Calculated properties

## lanthanum oxyiodide (LaOI) (space group P4/nmm)
PBE results
remark: doubtful: it includes the strain energy of another functional's geometry
formation enthalpy: -2.9 eV atom⁻¹

## Ti3AlSi (space group Pm-3m)
PBE results
volume per atom: 19 Å³ per atom

## Ba3CoV2O9 (space group P-3m1)
r²SCAN results
magnetic moment: 0.2 μB per atom

## Na2MnN2 (space group P-3m1)
HSE06 results
max. atomic spin moment ms: 2.885 μB

## HfNbN2 (space group I4_1/amd)
PBE results
volume per atom: 11 Å³ per atom

## W4Se5Te3 (space group P3m1), biaxially strained by -2.4% in the (0001) plane
PET-OMAD-S+D3(BJ) (machine-learned potential) results
strain energy Es: 17.09 meV/atom
average of the two in-plane principal stresses (tension taken as positive): -5.740 GPa

## CdZn4S5 (space group I-4m2)
r²SCAN results
hole effective mass mh* harmonically averaged over directions: 0.402 m_e

## NdGdV2O6 (space group P4/mmm)
PBE results
volumetric mass density: 7.263 g/cc
average nearest-neighbor distance: 2.078 angstrom
a-axis length: 3.852 angstrom
cell length c: 7.694 angstrom
average of the 12 shortest interatomic distances from the Nd site: 2.744 angstrom

## ZrTi7Si8 (space group Amm2), biaxially strained by -0.8% in the (100) plane
PET-OMAD-S (machine-learned potential) results
volume per atom: 15 Å³ per atom

## SnZnS2 (space group R-3m)
AM05 results
hole effective mass mh* harmonically averaged over directions: 0.400 m_e

## Fe2Co3Ni3 (space group Fmmm), uniaxially strained by -1.5% along [010]
PBEsol results
longest Fe bond length in the first coordination shell: 2.479 angstrom
average transverse strain: 0.596 %

## AsBN2 (space group R3m)
rev-vdW-DF2 results
hole effective mass mh* harmonically averaged over directions: 1.471 m_e

## CdZnTe2 (space group P3m1)
PBE results
volume per atom: 33 Å³ per atom

## TiPtSe4 (space group P2/m), pressure: 8 GPa
PBE+D3(BJ) results
remark: doubtful
density of states N(E) averaged over approximately EF ± 0.2 eV: 0.273 states/eV per atom

## enargite-type copper thiophosphate
LAK results
remark: doubtful
hole effective mass mh* harmonically averaged over directions: 0.749 m_e

## Ni6BSi2 (space group P-62m), uniaxially strained by -0.8% along [0001]
PBEsol results
density of states N(E) averaged over approximately EF ± 0.2 eV: 0.439 states/eV per atom
strain energy Es: 0.185 meV/atom
axial stress under uniaxial loading (tensile positive): -0.721 GPa